{"compound": "SrPtWO₆", "space_group": "P312, No. 149", "method": "vdW-DF-C09", "formation energy [eV/atom]": -2.07}
{"compound": "IrAgCu₃", "space_group": "Cm, No. 8", "method": "SOGGA11", "formation energy [eV/atom]": 0.09}
{"compound": "La3MgN", "space_group": "P4/mmm", "method": "TM", "remark": "doubtful: it includes the strain energy of another functional's geometry", "formation energy [eV/atom]": -0.62}
{"compound": "Co₄Ni₃Pt₃Cu₂", "space_group": "I4/mmm, No. 139", "method": "optB88-vdW", "remark": "doubtful: it includes the strain energy of another functional's geometry", "formation energy [eV/atom]": -0.06}
{"compound": "Sb₄AlNAs₄", "space_group": "I-4, No. 82", "method": "AM05", "formation energy [eV/atom]": 0.22}
{"compound": "Ti2NSb", "space_group": "R3m", "method": "vdW-DF3-opt1", "formation energy [eV/atom]": -1.19}
{"compound": "Ag2CuZn", "space_group": "P4mm", "method": "r2SCAN+rVV10", "formation energy [eV/atom]": -0.01}
{"compound": "YAg₅", "space_group": "F-43m, No. 216", "method": "r²SCAN", "formation energy [eV/atom]": -0.16}